Simulation summary

Task: estimate the SevenNet-0 (machine-learned potential) result for a sheet of GeScSbTe4.
Answer: formation energy from the elements -0.54 eV per atom

Task: estimate the PBE0@PBE result for a sheet of Sn4ZrHfS12 (+2% uniaxial strain along the shortest lattice vector).
Answer: theoretical Eg^dir 2.763 eV

Task: estimate the PBE result for monoclinic Ti2ZrHfSi2Ge2 (Pm, no. 6) ((100) in-plane biaxial strain of -3%).
Answer: electronic density of states near the Fermi level (within about 0.4 eV) 0.407 states/eV per atom, strain energy 24.20 meV atom⁻¹ and average in-plane stress (σxx + σyy)/2 (tensile > 0) -7.691 GPa

Q: What does r²SCAN give for cubic ordered GaP0.25Sb0.75 (P-43m, no. 215)?
A: The compression modulus is 60 GPa.

Q: What does PBE give for trigonal Cd3S2Se (P3m1, no. 156)?
A: The formation energy from the elements is -0.64 eV per atom.

Task: estimate the Buckingham (force field) result for anatase TiO2 (I41/amd, no. 141) ((001) in-plane biaxial strain of +3%).
Answer: lowest Γ-point phonon frequency excluding acoustic modes (imaginary reported as negative) 227.4 cm⁻¹

Task: estimate the PET-OMat-S+D3(BJ) (machine-learned potential) result for trigonal CeAg2As2 (P-3m1, no. 164) (-1.5% biaxial strain in (10-10), no Poisson relaxation).
Answer: strain energy 6.333 meV atom⁻¹ and average in-plane stress (σxx + σyy)/2 (tensile > 0) -3.298 GPa

Q: What does PBE give for a sheet of AuAlSe2?
A: The lowest Γ-point phonon frequency excluding acoustic modes (imaginary reported as negative) is -52.76 cm⁻¹.

Q: What does PBEsol give for monoclinic Co2PdPtSi4 (Pm, no. 6) (-2% uniaxial strain parallel to [010]) (remark: doubtful: it includes the strain energy of another functional's geometry)?
A: The strain energy is 0.405 meV atom⁻¹.

Q: What does HSE06 give for a sheet of WSeTe (uniaxial strain of -1% in the sheet plane, transverse to the shortest primitive vector)?
A: The theoretical Eg^dir is 1.931 eV.

Q: What does PBE+D3(BJ) give for trigonal ordered SnS1.25Se0.75 (P3m1, no. 156) ((0001) in-plane biaxial strain of +2%)?
A: The cell parameter a is 3.800 Å, the lattice constant c is 23.18 Å, the volumetric mass density is 4.994 g/cm3, the average nearest-neighbor distance is 2.652 Å, the minimum first-shell distance around Se is 2.709 Å and the maximum distance from Se to its first-shell neighbors is 2.718 Å.

Q: What does HSE03 give for a sheet of BiTeI?
A: The theoretical Eg^dir is 2.363 eV.